Simulation summary

Crystal & Symmetry & Functional & Result \\
\hline
Ir2PdNi & R-3m & SOGGA & density of electronic states g(E) within roughly 0.2 eV on either side of the Fermi level 1.370 states/eV per atom; mean magnitude of the group velocity on the Fermi surface 3.545 10⁵ m/s \\
AgGeSiP$_{3}$ & Cm, monoclinic & PBEsol & density of electronic states g(E) within roughly 0.2 eV on either side of the Fermi level 0.103 states/eV per atom; G$_{H}$ 35.95 GPa; isotropic Young's modulus in the Voigt–Reuss–Hill (VRH) scheme 94.71 GPa; Poisson's ratio from the Hill-averaged bulk and shear moduli 0.317; polycrystalline longitudinal sound velocity 5.651 km s⁻¹; transverse elastic wave velocity in the polycrystal 2.924 km s⁻¹ \\